Simulation summary

We ran optB88-vdW//r²SCAN+rVV10 on the reaction HfI4 → HfI3* + I* on a-Si₃N₄ with 4.3 NH₂/nm² and 4.3 NH/nm² (1.16 nm² of surface per supercell) (remark: r2SCAN+rVV10 missed its lab check on barriers; its edge-sharing tetrahedra may be unusually reactive; one patch of a glass that a learned potential made; the saddle may be that of another motion; the slab has a lower form) and found that its transition-state energy (relative to the separated reactants) is -0.61 eV.
We ran transition-state theory on r²SCAN+rVV10 on the etch step H2O2(g) → H2O (near the surface, with no covalent bond to it) + O (on its neighbour Si), with the surface's Si-Si parted (the first reaction of H2O2 near the C-Si dimer bond of (*Si)2(*SiH)CH; C in place of the reacting Si atom) on Si(100)-(2×1) passivated with one H per dimer atom (two per dimer) (periodic surface cell, 1.18 nm² in area) (remark: this method missed its lab check on barriers; another bond may react more easily) and found that its log10 of the rate of crossing the barrier in s⁻¹ (from the gas at 1 Torr, per free site, 25 °C) is -0.8, its log10 of the rate of crossing the barrier in s⁻¹ (from the gas at 1 Torr, per free site, 250 °C) is 0.5, its log10 of the rate of crossing the barrier in s⁻¹ (from the gas at 1 Torr, per free site, 600 °C) is 1.5, its log10 of the rate constant of crossing the barrier in s⁻¹ (from the adsorbed state, 25 °C) is 3.3, its log10 of the rate constant of crossing the barrier in s⁻¹ (from the adsorbed state, 250 °C) is 7.0 and its log10 of the rate constant of crossing the barrier in s⁻¹ (from the adsorbed state, 600 °C) is 9.0.
When gaseous Se(SiMe3)Cl (name: chloro(trimethylsilyl)selenium) is calculated with binary-encounter-Bethe (BEB) theory on Hartree-Fock orbitals with an ωB97M-V threshold (remark: not checked against measurements), the total electron-impact ionization cross section at 10 eV is 0.348 Å², the total electron-impact ionization cross section at 12 eV is 1.04 Å², the total electron-impact ionization cross section at 15 eV is 2.92 Å², the total electron-impact ionization cross section at 20 eV is 7.47 Å², the total electron-impact ionization cross section at 30 eV is 13.6 Å² and the total electron-impact ionization cross section at 50 eV is 18.3 Å².
We ran r²SCAN+rVV10 on tetrakis(dimethylamido)hafnium adsorbed on a full inhibitor layer of ethanol (bound by EtOH → C2H5O* + ½ H2; 4.2 per nm²), less one molecule per cell, on bare Pt(111) (1.67 nm² cell) (remark: not checked against measurements) and found that its molecular adsorption energy (negative if bound) is -1.56 eV.
We ran r²SCAN+rVV10//rev-vdW-DF2 on the reaction Ru(tmm)(CO)3* → Ru(CO)3* + tmm* on Ru(0001) precovered with 10.1 H per nm² (1.59 nm² cell, tmm: trimethylenemethane) (remark: the same calculation in rev-vdW-DF2 missed its lab check on clean surfaces' barriers; an adsorbed state may be short-lived; the search may have missed a lower arrangement of the layer; DFT didn't follow the whole path) and found that its activation barrier from the adsorbed reactant is 0.44 eV.
When a surface Si atom (bonded to Si and 2 Ge, and to C of the adsorbate; 0.5 Å below the adsorbate-free surface's top heavy atom) beside reacted AlMe3 (split into C2H6Al (on Ge and Si) and CH3 (on Si)) on clean Si₀.₅Ge₀.₅(100)-p(2×2) with buckled dimers (0.82 nm⁻² coverage) is calculated with r²SCAN ΔSCF on r²SCAN+rVV10 geometries (remark: its lab check passed, but had no case like this; one random arrangement of the alloy; other products may be lower), the core-level Si 2p3/2 binding energy (from the vacuum level of the adsorbate-free surface, calibrated to one measured line) is 104.74 eV, the core-level Si 2p3/2 binding-energy shift (relative to the substrate's own line) is 0.53 eV, the initial-state part of the Si 2p3/2 shift (relative to the substrate's own line) is 0.44 eV and the final-state (screening) part of the Si 2p3/2 shift (relative to the substrate's own line) is 0.09 eV.
When the point defect Znᵢ in indium gallium zinc oxide (InGaZnO₄) (P2/m) (Ga and Zn ordered in rows, charge +2, on the In site with 6 O at 2.17 to 2.23 Å, atom: Zn with 4 O at 1.93 to 1.94 Å, 1 In at 2.47 Å, 2 Zn at 2.67 Å and 1 Ga at 2.71 Å, part of the defect) is calculated with HSE06 ΔSCF on r²SCAN geometries (remark: such values missed their lab check, which had only other elements; metastable, as the same atoms form a lower defect), the core-level Zn 2p binding-energy shift (relative to the perfect crystal) is 1.44 eV.
When the elementary step H₂O* + Cl* → HCl* + OH* on Ni(111) is calculated with RPBE//rev-vdW-DF2, the activation barrier from the separately adsorbed reactants is 1.25 eV.
We ran RPBE-D3//r²SCAN+rVV10 on SiCl₄ on clean diamond(100) with an (2×1) reconstruction of unbuckled dimers (coverage 0.99 per nm², reacted: split into SiCl3 (on C) and Cl (on C), 1 Si-Cl bond opened) (remark: the same calculation in r2SCAN+rVV10 missed its lab check; other products may be lower) and found that its reactive adsorption energy from the gas (negative if exothermic) is -1.65 eV.
We ran PBEsol (partly with r²SCAN force constants) + T-matrix and Boltzmann transport on the point defect Au_Al in corundum (aluminum(III) oxide) (off-centre Au configuration, q = -2, n_def = 1 × 10^20 cm^-3, phonon–electron scattering omitted, directional avg.) (remark: the same calculation in r2SCAN missed its lab check on dopants that give free carriers) and found that its lattice thermal conductivity at 300 K (with only the defect's mass change) is 25.7 W/(m K).
When titanium(III) nitride (TiN) (Fm-3m) ((001)[100] shear loading, all other σij = 0) is calculated with PBEsol (remark: the same calculation in r2SCAN missed its lab check), the ideal shear strength (first peak of the true stress) is 40.0 GPa.
When the reaction imidazole → N2C3H3* + H* (by N-H scission) on Mo (110), bare (1.12 nm² of surface per supercell) is calculated with r²SCAN+rVV10 (remark: not checked against measurements), the reaction energy (from the separated reactants to the adsorbed products, with the surface annealed) is -3.10 eV.
When the homogeneous gas reaction WOCl₄ + BCl₃ → W(BCl₂O)Cl₅ (addition route) is calculated with PW6B95-D3(BJ)//ωB97X-D3(BJ) (remark: not checked against measurements), the reaction enthalpy at 298 K is -31.2 kJ/mol.
When the gas-phase reaction GaEtCl2 → GaCl2 + Et is calculated with a collision-limit estimate on CCSD(T)//PBE0-D3(BJ) (remark: not checked against measurements), the log10 of an upper bound on the high-pressure rate constant in s⁻¹ (200 °C) is -14.2, the log10 of an upper bound on the high-pressure rate constant in s⁻¹ (300 °C) is -8.3 and the log10 of an upper bound on the high-pressure rate constant in s⁻¹ (400 °C) is -4.2.
When the reaction N-H* + MoCl5 → N-MoCl4* + HCl on α-cristobalite SiO2(101) with 4.9 NH2 per nm² (1.63 nm² cell, gas at 10 Pa) is calculated with transition-state theory on rev-vdW-DF2//r²SCAN+rVV10 (remark: not checked against measurements; the adsorbed by-product has given its proton to another atom; the slab has a lower form; the surface is metastable, as it has a lower form), the Arrhenius activation energy of desorption of the gaseous product (250 °C) is 0.63 eV and the log10 of the rate constant of desorption of the gaseous product in s⁻¹ (250 °C) is 10.5.
We ran r²SCAN+rVV10 on the reaction O-H* + HfCp2Cl2 → O-Hf(C5H5)Cl2* + CpH (HfCp2Cl2 = dichlorobis(cyclopentadienyl)hafnium) at a full inhibitor layer of bis(dimethylamino)dimethylsilane (bound by SiMe2(NMe2)2 + H* → SiC4H12N* + C2H7N; 1.7 per nm²) on amorphous HfO2 with 6.7 OH per nm² (1.19 nm² cell) (remark: not checked against measurements; includes a rearrangement of the surface; one patch of a glass that a learned potential made) and found that its reaction energy (from the separated reactants to the adsorbed products) is -0.51 eV and its reaction energy (from the separated reactants to the separated products) is 0.00 eV.